Task: estimate the r2SCAN+rVV10 result for KAs$_{2}$Te (C2/c).
Answer: mass density 4.17 g/cm3, energy relative to competing phases -5 meV per atom and cohesive energy (E$_{coh}$) 2.90 eV atom⁻¹

Task: estimate the DFT (PBE) result for Na3TaO4 (P2/c).
Answer: mass density 5.19 g/cm3, energy relative to competing phases -77 meV per atom and cohesive energy (E$_{coh}$) 5.27 eV atom⁻¹

Q: What does r2SCAN+U give for Cr$_{2}$SiO$_{5}$ (C2/c)?
A: The mean atomic volume is 9.2 Å^3/atom.

Task: estimate the r2SCAN+rVV10 result for Bi$_{2}$LuLiNa$_{2}$ (P-4m2).
Answer: mean atomic volume 30.6 Å^3/atom

Q: What does r2SCAN+rVV10 give for ZnCdCl$_{4}$ (P2/m)?
A: The magnetization M is 0.00 μB per atom.

Task: estimate the DFT (r2SCAN) result for Ru$_{3}$Ta (Pm-3m).
Answer: ΔH$_{f}$ -0.20 eV atom⁻¹

Q: What does hybrid DFT (HSE06) give for NaKB$_{2}$S$_{4}$ (C2)?
A: The calculated min. direct gap is 3.95 eV.

Q: What does DFT (r2SCAN) give for Mn$_{3}$Rb$_{2}$S$_{4}$ (Fmmm)?
A: The calculated band gap is 0.12 eV.

Q: What does hybrid DFT (HSE06) give for YLuO$_{2}$I$_{2}$ (P4mm)?
A: The calculated min. direct gap is 4.59 eV.

Task: estimate the r2SCAN fit to orders, Monte Carlo result for FeCuBaS$_{3}$ (C222$_{1}$) (transition: Néel).
Answer: Néel temperature from energy mapping 357 K

Q: What does DFT (r2SCAN) give for Ca3LaSbTe3 (P4/mmm)?
A: The magnetization M is 0.00 μB per atom.

Q: What does hybrid DFT (HSE06) give for CaAl$_{2}$O$_{7}$B$_{2}$ (R32)?
A: The calculated band gap is 6.51 eV.

Task: estimate the DFT (r2SCAN) result for Nb$_{3}$AlO$_{6}$ (R-3).
Answer: mass density 5.31 g/cm3, cohesive energy (E$_{coh}$) 6.71 eV atom⁻¹ and electronic density of states at the Fermi level N(E$_{F}$) 0.09 per eV per atom

Q: What does DFT (r2SCAN) give for RbPF$_{6}$ (Fm-3m)?
A: The magnetization M is 0.00 μB per atom.

Task: estimate the DFT (PBE) result for ZrIn$_{2}$F$_{6}$ (P-3m1).
Answer: ΔH$_{f}$ -2.85 eV atom⁻¹

Task: estimate the DFT (PBEsol) result for Hf2Re3Ir (P63/mmc).
Answer: mean atomic volume 16.7 Å^3/atom